HSE06 gives the (110) surface of AgCu2Al [P4mm] (4.3 Å film) a calculated energy gap of 0.00 eV.
LDA gives the (001) surface of Sc2TiMnSi2 [P-4m2] (7.0 Å film) a magnetization M of 0.25 Bohr magnetons per atom.
r2SCAN+rVV10 predicts that Mn3FeB4 [Pm] has a mean atomic volume of 8.2 A^3/atom.
HSE06 gives a (010) slab of α-dirubidium telluride [No. 62] (5.5 Å slab) a calculated smallest direct gap of 2.063 eV.
r2SCAN predicts that a neutral interstitial N atom (N(i)) in Pd2AgB [No. 160] (relative to the pure elements, supercell of 28 atoms) has a formation enthalpy of 1.39 eV.
HISS predicts that a (110) slab of CaLa4Ag5 [No. 123] (10.5 Å slab) has a vacuum work function of 2.89 eV.
HSE06 predicts that a neutral Ge vacancy (V(Ge)) in SrRh6Ge3Si [No. 187] (relative to the pure elements, supercell of 33 atoms) (remark: doubtful: it includes the strain energy of another functional's geometry) has a formation enthalpy of 3.93 eV.
HSEsol gives Ga incorporated on the Si sublattice (Ga(Si)) in La3Pd2Si2N3 [No. 139] (site fraction 1/10) a density of states N(E) averaged over approximately E_F ± 0.4 eV of 0.259 states/eV per atom.
LDA predicts that a (11-20) slab of Cd2HgSSe2 [No. 156] (4.3 Å slab) has an E_surf of 0.35 J/m².
PBEsol gives Y6Al2N [No. 225] a calculated energy gap of 0.00 eV.
r2SCAN+SOC predicts that a two-dimensional crystal of SnAsTe3 has a density of states N(E) averaged over approximately E_F ± 0.4 eV of 0.420 states/eV per atom.
PBEsol+SOC gives Co incorporated on the Bi sublattice (Co(Bi)) in bismuth oxyselenide [No. 139] (site fraction 1/10) a total spin magnetic moment of the cell of 1.994 μ_B, a maximum site-projected spin moment of 1.495 μ_B and a maximum on-site orbital magnetic moment (absolute value) of 0.027 μ_B.
PBEsol predicts that CrNi3 [No. 123] has a unit cell dimension a of 2.430 angstrom and a c-axis lattice parameter of 7.099 angstrom.
r2SCAN gives a (010) slab of double perovskite Sr2CeIrO6 (5.8 Å slab) an ionization potential (IP) of 4.25 eV.
r2SCAN+SOC gives a neutral Sr self-interstitial (Sr(i)) in SrPtNiGa2 [No. 129] (relative to the pure elements, supercell of 30 atoms) (remark: doubtful: it includes the strain energy of another functional's geometry) a formation enthalpy of 3.49 eV.
PBEsol predicts that Ti3NbAl2N2 [No. 156] has a density of states N(E) averaged over approximately E_F ± 0.4 eV of 0.432 states/eV per atom.
LDA gives Y2Ag2SeSTe2 [Cm] (remark: doubtful: it includes the strain energy of another functional's geometry) an energy relative to the composition-weighted average of YAgSeTe and YAgSTe in their R-3m forms of 8.890 meV atom⁻¹.
PBEsol gives a (110)-oriented slab of dialuminum triselenide (thickness ≈ 7 Å, Te substituted for the outermost Se) an electron affinity χ of 3.83 eV.
r2SCAN+SOC predicts that ordered TiTa0.5Nb0.5C2 [No. 25] has a density of states N(E) averaged over approximately E_F ± 0.4 eV of 0.295 states/eV per atom.
r2SCAN+SOC predicts that a two-dimensional crystal of TaSn2Se6 has a vacuum work function of 5.35 eV.
HSE12s predicts that VPt6Pd [No. 123] has a density of states N(E) averaged over approximately E_F ± 0.4 eV of 0.705 states/eV per atom.
HSEsol+SOC gives the (110) surface of RuPdAs [F-43m] (10.1 Å film) a density of states N(E) averaged over approximately E_F ± 0.2 eV of 0.419 states/eV per atom.
PBEsol predicts that a (100) slab of NbVB [No. 139] (9.9 Å slab) has a vacuum work function of 4.05 eV.
r2SCAN predicts that Sn incorporated on the Sb sublattice (Sn(Sb)) (4-fold site) in BaPdAgSb2 [No. 67] (site fraction 1/12) has an energy of substitution of 0.16 eV.